Simulation summary

PBEsol ΔSCF on r²SCAN+rVV10 geometries predicts that a surface O atom (bonded to H and Si, and to Ni of the adsorbate; donating an H bond to O; 0.3 Å below the adsorbate-free surface's top heavy atom) beside the adsorbed product of the step Ni(CO)4 → Ni(CO)3* + CO on α-cristobalite SiO<sub>2</sub> (101) with silanol number α<sub>OH</sub> = 4.9 nm⁻² (single silanols) (adsorption density 0.61 nm⁻²) (remark: its lab check passed, but had no case like this; the product may have lower forms) has an O 1s binding energy (referenced to the vacuum level of the adsorbate-free surface, calibrated to one measured line) of 538.76 eV and an O 1s binding energy shift relative to the substrate peak of 0.82 eV. HSE06 ΔSCF on r²SCAN+rVV10 geometries predicts that a surface O atom (bonded to Hf, and to Al of the adsorbate; 0.7 Å above the adsorbate-free surface's top heavy atom) beside reacted AlCl3 (split into AlCl2 (on Hf and O) and Cl (on Hf)) on clean (001)-oriented monoclinic HfO<sub>2</sub> surface (adsorption density 0.95 nm⁻²) (remark: its lab check passed, but had no case like this; the surface is metastable, as it has a lower form; other products may be lower) has an O 1s binding energy (referenced to the vacuum level of the adsorbate-free surface, calibrated to one measured line) of 535.33 eV and an O 1s binding energy shift relative to the substrate peak of -0.71 eV.